First-principles data

cubic K₂SnNbO₆ in Fm-3m was studied in MS0, where its density of states within about 0.2 eV of the Fermi level equals 0.506 states/eV per atom.
Within optB88-vdW, LaPt4Al3 in R-3m (+2.25% biaxial strain in the (11-20) plane, other dimensions held) is found to have a density of states within about 0.2 eV of the Fermi level of 0.281 states/eV per atom.
orthorhombic CaZnSi in Imma (at the lattice parameters of CaAlSi) was studied in SG4, where its density of states within about 0.2 eV of the Fermi level equals 0.364 states/eV per atom.
tetragonal HfTiZrSn in P4mm (at the lattice parameters of HfTiNbSn) was studied in r2SCAN, where its density of states within about 0.2 eV of the Fermi level equals 1.183 states/eV per atom, its mean Fermi velocity equals 2.719 10⁵ m/s, its Drude plasma energy (mean over directions) equals 3.922 eV, its Drude plasma energy (in the basal plane) equals 4.402 eV, its Drude plasma energy (along c) equals 2.719 eV and its resistivity times mean free path, ρλ (mean over directions) equals 11.09 10⁻¹⁶ Ω m².
Within AM05, hexagonal SrGaSi in P-6m2 is found to have a density of states within about 0.2 eV of the Fermi level of 0.373 states/eV per atom, a mean Fermi velocity of 6.218 10⁵ m/s, a Drude plasma energy (mean over directions) of 4.191 eV, a Drude plasma energy (in the basal plane) of 4.622 eV, a Drude plasma energy (along c) of 3.155 eV and a resistivity times mean free path, ρλ (mean over directions) of 18.66 10⁻¹⁶ Ω m².
tetragonal La₂CuAl₇ in P4mm was studied in r2SCAN (remark: doubtful: the average over energy may be far from the value at the Fermi level itself, and can even change the other way), where its density of states within about 0.2 eV of the Fermi level equals 0.361 states/eV per atom.
Within BLYP, tetragonal NiCu in I4₁/amd is found to have a density of states within about 0.2 eV of the Fermi level of 1.512 states/eV per atom and a mean Fermi velocity of 1.579 10⁵ m/s.
tetragonal BaAu₃Ga in I4mm (at the lattice parameters of BaAu₃Si) was studied in HSE06, where its density of states within about 0.2 eV of the Fermi level equals 0.412 states/eV per atom.
WPt3 in P4/mmm was studied in AM05, where its density of states within about 0.2 eV of the Fermi level equals 0.740 states/eV per atom and its mean Fermi velocity equals 5.296 10⁵ m/s.
Within HSE06, monoclinic Al₂BiSbTe₄ in P2/m (at the lattice parameters of Al₂BiAsTe₄) is found to have a density of states within about 0.2 eV of the Fermi level of 0.344 states/eV per atom.
TaAu5 in C2/m (at 9 GPa) was studied in PBEsol, where its density of states within about 0.2 eV of the Fermi level equals 0.437 states/eV per atom.
tetragonal CaCrMnP₂ in I-4m2 (-3% (100) biaxial strain) was studied in PBEsol, where its density of states within about 0.2 eV of the Fermi level equals 0.567 states/eV per atom, its spin polarisation near the Fermi level equals 2.96 %, its largest spin moment on one atom equals 1.564 μB, its energy relative to the unstrained cell equals 16.62 meV/atom and its mean in-plane stress, positive in tension equals -6.502 GPa.
tetragonal WPd₃ in I4/mmm (uniaxial strain ε = +2% along [110]) was studied in r2SCAN, where its density of states within about 0.2 eV of the Fermi level equals 0.638 states/eV per atom, its mean Fermi velocity equals 4.097 10⁵ m/s, its energy relative to the unstrained cell equals 4.945 meV/atom and its uniaxial stress, positive in tension equals 5.039 GPa.
Within revTPSS, tetragonal Mo₃Ru in P4/mmm (at the lattice parameters of Ta₃Ru) is found to have a density of states within about 0.2 eV of the Fermi level of 1.288 states/eV per atom and a mean Fermi velocity of 3.094 10⁵ m/s.
tetragonal FeAu₂Rh in I-4m2 (at p = 4 GPa) was studied in WC, where its density of states within about 0.2 eV of the Fermi level equals 0.610 states/eV per atom, its mean Fermi velocity equals 4.085 10⁵ m/s, its spin polarisation near the Fermi level equals -38.40 % and its largest spin moment on one atom equals 3.154 μB.
LaInGa in P3m1 was studied in AM05, where its density of states within about 0.2 eV of the Fermi level equals 0.539 states/eV per atom and its mean Fermi velocity equals 4.524 10⁵ m/s.